## CsCl-type NiAl Σ3 (111)[1-10] symmetric tilt boundary with Co replacing Al, 3.52 solute atoms per nm²
PBEsol results
magnetic moment of the Co solute: 1.32 μ_B